Calculated properties

trigonal Sn3SSe3Te2 (P3m1) | TM (remark: doubtful: it includes the strain energy of another functional's geometry) | formation energy: -0.34 eV per atom
γ-brass In4Au9, under biaxial strain of +3% in the (001) plane | DFT-r2SCAN (remark: doubtful) | ⟨d_NN⟩: 2.810 Å | minimum first-shell coordination distance d_min of In: 2.767 Å | largest In–ligand distance in the first coordination shell: 3.271 Å
monoclinic AlWMo4 (C2/m), under biaxial strain of -1% in the (001) plane | DFT-r2SCAN | electronic density of states near the Fermi level (within about 0.2 eV): 0.510 states/eV per atom | elastic strain energy: 4.366 meV/atom | average in-plane stress (σ_xx + σ_yy)/2 (tensile > 0): -4.620 GPa
MoPt4Ni4 (I4/mmm) | AM05 (remark: doubtful: it includes the strain energy of another functional's geometry) | formation energy: -0.12 eV per atom
monoclinic WHf2 (C2/m) | DFT (LDA) (remark: doubtful: it includes the strain energy of another functional's geometry) | formation energy: 0.03 eV per atom
monoclinic Se2Br (C2/m) | DFT (LDA) | volume: 26.0 Å³ per atom
monoclinic AlRbP (C2/m), uniaxially strained by +1.6% along [010], zero transverse strain | DFT-r2SCAN | calculated minimum direct energy gap: 1.222 eV
orthorhombic ordered In0.2Al0.8N (Imm2) | DFT-r2SCAN | lattice parameter along the a axis: 3.162 Å | b-axis length: 15.95 Å | length of lattice vector c: 4.480 Å | mass per unit volume: 4.305 g/cc | ⟨d_NN⟩: 1.909 Å